DFT results

According to r²SCAN+D3(BJ), the (010) surface of HfZrGe2 (Pmc21) (16.0 Å film) has a DOS within ~0.2 eV of E<sub>F</sub> of 0.575 states/eV per atom. At the optPBE-vdW level, Y<sub>3</sub>Sc<sub>3</sub>RhSi<sub>2</sub> (P-62m) shows a ΔE<sub>f</sub> of -0.68 eV per atom. At the PBEsol level, a (11-20) slab of BaMnPtO<sub>6</sub> (P312) (7.7 Å film) shows a largest on-site spin moment of 2.274 Bohr magnetons. According to PBEsol, a 2D sheet of AgP<sub>2</sub>VS<sub>6</sub> (remark: not the ground state; doubtful: the moment doesn't fit the electron count, so bands are partly filled on this k-mesh) has a DOS within ~0.4 eV of E<sub>F</sub> of 0.303 states/eV per atom, a spin polarisation in the vicinity of the Fermi level of 20.23 % and a largest on-site spin moment of 1.147 Bohr magnetons. At the HISS level, a (100) slab of Ti<sub>2</sub>Al<sub>3</sub> (about 8 Å thick ({110} on the underlying cubic axes)) shows a calculated bandgap of 0.00 eV. At the BLYP level, Hf<sub>2</sub>Ga<sub>2</sub>Al (Fdd2) shows a DOS within ~0.2 eV of E<sub>F</sub> of 0.520 states/eV per atom. According to GAM, ScAuGa (P-6m2) has a DOS within ~0.4 eV of E<sub>F</sub> of 0.591 states/eV per atom. According to HSE06, P substituting for As (P<sub>As</sub>) in a sheet of InAsS<sub>3</sub> (1 in 4) has a calculated width of the largest electronic gap close to E<sub>F</sub> of 1.400 eV and a calculated E<sub>LUMO</sub> − E<sub>HOMO</sub> of 1.400 eV. According to r²SCAN+SOC, As substituting for Ge (As<sub>Ge</sub>) in PdNiGe (P4/nmm) (1 in 8) (remark: doubtful: it includes the strain energy of another functional's geometry) has a substitution energy E<sub>sub</sub> of 0.40 eV. According to LDA+U+SOC, Gd substituting for Nb (Gd<sub>Nb</sub>) in A15 Nb<sub>3</sub>Pt (1 in 24) has a DOS within ~0.4 eV of E<sub>F</sub> of 1.020 states/eV per atom, a net spin magnetisation per cell of 7 Bohr magnetons, a largest on-site spin moment of 6.889 Bohr magnetons and a largest orbital moment magnitude on any atom of 0.007 Bohr magnetons. At the vdW-DF-cx level, a (100) slab of Sc<sub>2</sub>Ni<sub>6</sub>Si (about 8 Å thick (on the ordered crystal's own axes)) shows a calculated bandgap of 0.00 eV. According to PBEsol, La3MnGa3Ge2 (P-62m) (remark: not the ground state) has a C<sub>13</sub> of 53.22 GPa, a C<sub>33</sub> of 148.6 GPa, a C<sub>44</sub> of 72.88 GPa, a largest on-site spin moment of 2.927 Bohr magnetons, a Poisson's ratio (Hill) of 0.240 and an aggregate compressional wave velocity V<sub>P</sub> of 4.341 km s⁻¹. At the SevenNet-l3i5 (machine-learned potential) level, Hf2NbAg (P4/mmm) (remark: doubtful: it relaxed to a cell whose proportions differ from the given one's by over 8%; without LO-TO splitting) shows a maximum zone-center phonon frequency (no LO-TO splitting) of 184 1/cm. According to SevenNet-l3i5 (machine-learned potential), a neutral Au-on-Al antisite (Au<sub>Al</sub>) in LaAu<sub>2</sub>AgAl<sub>2</sub> (P-3m1) (24-atom cell, from the pure elements) has a defect formation energy of 0.35 eV. At the HISS level, the (110) Rh2ZnB surface (Cmcm, no. 63) (13.9 Å film) (remark: doubtful: it includes the strain energy of another functional's geometry) shows a surface energy of 2.07 J/m². According to r2SCAN, YAgSnPbS<sub>4</sub> (P2/m) has an average nearest-neighbor distance around Sn (CN = 6) of 2.897 angstrom and an average nearest-neighbor distance around Pb (CN = 6) of 2.977 angstrom.